Simulation summary

Task: estimate the DFT-r2SCAN result for the (1 0 1) surface of Hf3Pd4As4 (Immm).
Answer: vacuum work function 5.09 eV